SrZnSn [P6_3/mmc] / DFT (r2SCAN) / ε2^inter(3 eV): 12 / ε2^inter(5 eV): 6.2
CuAu6Zn5 [Cmmm] / DFT (r2SCAN) / ε2^inter(0.5 eV): 33 / ε2^inter(0.75 eV): 27 / ε2^inter(1 eV): 10 / ε2^inter(1.25 eV): 5.1 / ε2^inter(1.5 eV): 3.5 / ε2^inter(2 eV): 4.2
V3GeN [Cmcm] / DFT (r2SCAN) / ε2^inter(3 eV): 12 / ε2^inter(5 eV): 12
Sc8As3P3S [R-3m] / DFT (r2SCAN) / ε2^inter(0.5 eV): 44 / ε2^inter(0.75 eV): 20 / ε2^inter(1 eV): 11 / ε2^inter(1.25 eV): 14 / ε2^inter(1.5 eV): 14 / ε2^inter(2 eV): 11
HfTi5Ga6 [Immm] / DFT (r2SCAN) / ε2^inter(3 eV): 15 / ε2^inter(5 eV): 14
Hf5Zr [P-62m] / DFT (r2SCAN) / ε2^inter(0.5 eV): 13 / ε2^inter(0.75 eV): 35 / ε2^inter(1 eV): 45 / ε2^inter(1.25 eV): 30 / ε2^inter(1.5 eV): 26 / ε2^inter(2 eV): 28
V5Cr4Ru [P4/mmm] / DFT (r2SCAN) / ε2^inter(3 eV): 32 / ε2^inter(5 eV): 10
Mg8Ni4B [Fd-3m] / DFT (r2SCAN) / ε2^inter(0.5 eV): 117 / ε2^inter(0.75 eV): 42 / ε2^inter(1 eV): 35 / ε2^inter(1.25 eV): 39 / ε2^inter(1.5 eV): 36 / ε2^inter(2 eV): 26
Ba6AgAu5 [Immm] / DFT (r2SCAN) / ε2^inter(0.5 eV): 5.7 / ε2^inter(0.75 eV): 2.2 / ε2^inter(1 eV): 3.9 / ε2^inter(1.25 eV): 5.2 / ε2^inter(1.5 eV): 6.6 / ε2^inter(2 eV): 5.6
Y2MgGeC [P4/mmm] / DFT (r2SCAN) / ε2^inter(0.5 eV): 19 / ε2^inter(0.75 eV): 17 / ε2^inter(1 eV): 16 / ε2^inter(1.25 eV): 16 / ε2^inter(1.5 eV): 13 / ε2^inter(2 eV): 18
Ir2CrGa [P4/mmm] / DFT (r2SCAN) / ε2^inter(0.5 eV): 42 / ε2^inter(0.75 eV): 47 / ε2^inter(1 eV): 38 / ε2^inter(1.25 eV): 43 / ε2^inter(1.5 eV): 40 / ε2^inter(2 eV): 23
Ca2Pt4Zn3Al [P-4m2] / DFT (r2SCAN) / ε2^inter(0.5 eV): 58 / ε2^inter(0.75 eV): 48 / ε2^inter(1 eV): 43 / ε2^inter(1.25 eV): 32 / ε2^inter(1.5 eV): 29 / ε2^inter(2 eV): 18
LaAuGa2 [Cmcm] / DFT (r2SCAN) / ε2^inter(3 eV): 12 / ε2^inter(5 eV): 8.1
CuSi [Pnma] / DFT (r2SCAN) / ε2^inter(0.5 eV): 62 / ε2^inter(0.75 eV): 33 / ε2^inter(1 eV): 25 / ε2^inter(1.25 eV): 21 / ε2^inter(1.5 eV): 25 / ε2^inter(2 eV): 32
VCrMnSi [F-43m] / DFT (r2SCAN) / ε2^inter(3 eV): 29 / ε2^inter(5 eV): 11
PtTi3N2 [P6_3/mmc] / DFT (r2SCAN) / ε2^inter(0.5 eV): 87 / ε2^inter(0.75 eV): 66 / ε2^inter(1 eV): 48 / ε2^inter(1.25 eV): 38 / ε2^inter(1.5 eV): 28 / ε2^inter(2 eV): 17